Calculated properties

| Compound | Case | Method | Shortest bond from adsorbate N to surface Y [Å] | Shortest bond from adsorbate H to surface Y [Å] | Shortest bond from adsorbate Si to surface O [Å] | Largest change in Si-N bond length on adsorption [Å] | Largest change in Si-H bond length on adsorption [Å] | Largest change in C-N bond length on adsorption [Å] |
|---|---|---|---|---|---|---|---|---|
| SiH3(NMe2) adsorbed on bare bixbyite Y2O3(111) | coverage 0.52 per nm², intact | r2SCAN+rVV10 | 2.67 | 2.17 | 1.72 | 0.177 | 0.116 | 0.015 |